DFT results

PBE predicts that a neutral Ca monovacancy in ordered Sr0.5Ca0.5CuO2 (space group P4/mmm) (32-atom cell) has a mean outward shift of the defect site's first shell of neighbours of 0.142 Å and a largest shift of a host atom of 0.143 Å. rVV10 gives a neutral Se monovacancy (site 3 of 3) in ordered W0.5Mo0.5S0.5Se1.5 (space group P3m1) (24-atom cell) a mean outward shift of the defect site's first shell of neighbours of -0.032 Å and a largest shift of a host atom of 0.041 Å. PBEsol predicts that a neutral N monovacancy in InGaNAs (space group P3m1) (36-atom cell) has a mean outward shift of the defect site's first shell of neighbours of -0.210 Å and a largest shift of a host atom of 2.113 Å. PBE gives neutral antisite Si on the Mo sublattice in W2MoSi6 (space group C222) (36-atom cell) a mean outward shift of the defect site's first shell of neighbours of -0.012 Å and a largest shift of a host atom of 0.050 Å. PBEsol predicts that a neutral Hf monovacancy (site 1 of 3) in Hf3P2 (space group Pnma) (40-atom cell) has a mean outward shift of the defect site's first shell of neighbours of -0.005 Å and a largest shift of a host atom of 0.111 Å. PBEsol predicts that a neutral Ti monovacancy (site 3 of 4) in Ti6CN5 (space group P2/m) (24-atom cell) has a mean outward shift of the defect site's first shell of neighbours of 0.060 Å and a largest shift of a host atom of 0.084 Å. PBE predicts that a neutral K monovacancy in KMgAs (space group Pmmn) (under -3% of biaxial strain in the (100) plane (on the ordered crystal's own axes), 24-atom cell) has a mean outward shift of the defect site's first shell of neighbours of -0.060 Å and a largest shift of a host atom of 0.189 Å. PBE predicts that a neutral Os vacancy in OsZr (space group Pm-3m) (32-atom cell) has a mean outward shift of the defect site's first shell of neighbours of -0.053 Å and a largest shift of a host atom of 0.053 Å. PBEsol gives neutral antisite Si on the C sublattice (next to 1 Hf and 3 Si) in HfSiC2 (space group P63mc) (under +0.8% of biaxial strain in the (0001) plane (on the ordered crystal's own axes), 32-atom cell) a mean outward shift of the defect site's first shell of neighbours of 0.291 Å and a largest shift of a host atom of 0.719 Å. r²SCAN gives a neutral S monovacancy in CoSbS (space group P213) (24-atom cell) a mean outward shift of the defect site's first shell of neighbours of -0.033 Å and a largest shift of a host atom of 0.362 Å. PBE gives a neutral Ge-on-Si antisite (next to 4 Si) in GeSi2 (space group I-4m2) (30-atom cell) a mean outward shift of the defect site's first shell of neighbours of 0.045 Å and a largest shift of a host atom of 0.045 Å. PBEsol predicts that neutral antisite Nb on the Sn sublattice in Nb2CSn MAX phase (space group P63/mmc) (32-atom cell) has a mean outward shift of the defect site's first shell of neighbours of -0.006 Å and a largest shift of a host atom of 0.036 Å. r²SCAN predicts that a neutral Cu monovacancy (site 1 of 2) in ordered Mg0.75Cd0.25Cu2 (space group P-4m2) (24-atom cell) has a mean outward shift of the defect site's first shell of neighbours of -0.032 Å and a largest shift of a host atom of 0.046 Å. r²SCAN predicts that a neutral La monovacancy in CaC2-type LaC2 (24-atom cell) has a mean outward shift of the defect site's first shell of neighbours of 0.080 Å and a largest shift of a host atom of 0.097 Å. r²SCAN gives a neutral Zn-on-Au antisite in B2 ZnAu (space group Pm-3m) (32-atom cell) a mean outward shift of the defect site's first shell of neighbours of 0.028 Å and a largest shift of a host atom of 0.087 Å. PBEsol gives a neutral Sn vacancy in SnSiC2 (space group P63mc) (32-atom cell) a mean outward shift of the defect site's first shell of neighbours of 0.065 Å and a largest shift of a host atom of 0.159 Å. PBE gives a neutral Na monovacancy (site 3 of 3) in Na5AgF6 (space group P2/m) (24-atom cell) a mean outward shift of the defect site's first shell of neighbours of 0.131 Å and a largest shift of a host atom of 0.267 Å. PBE predicts that a neutral Cu monovacancy in CuSi2P3 (space group P3m1) (24-atom cell) has a mean outward shift of the defect site's first shell of neighbours of -0.214 Å and a largest shift of a host atom of 0.274 Å. r²SCAN gives a neutral La monovacancy in LaYO3 (space group P2/m) (30-atom cell) a mean outward shift of the defect site's first shell of neighbours of 0.386 Å and a largest shift of a host atom of 1.799 Å. PBE predicts that neutral antisite Pt on the Si sublattice (4-fold site) in Pt2Si3 (space group P63/mmc) (30-atom cell) has a mean outward shift of the defect site's first shell of neighbours of 0.376 Å and a largest shift of a host atom of 0.499 Å. r²SCAN predicts that a neutral Hf vacancy (site 2 of 2) in Hf3NbC4 (space group R-3m) (32-atom cell) has a mean outward shift of the defect site's first shell of neighbours of 0.094 Å and a largest shift of a host atom of 0.097 Å. PBE gives neutral antisite Ru on the La sublattice in LaRu2P2 (space group I4/mmm) (25-atom cell) a mean outward shift of the defect site's first shell of neighbours of 0.015 Å and a largest shift of a host atom of 0.196 Å. PBEsol predicts that a neutral Ge monovacancy in ordered SrCuSi0.5Ge0.5 (space group Pmm2) (24-atom cell) has a mean outward shift of the defect site's first shell of neighbours of 0.181 Å and a largest shift of a host atom of 0.185 Å. PBE gives a neutral S monovacancy (site 4 of 5) in ordered Cd0.8Hg0.2S (space group Cm) (30-atom cell) a mean outward shift of the defect site's first shell of neighbours of -0.065 Å and a largest shift of a host atom of 1.444 Å.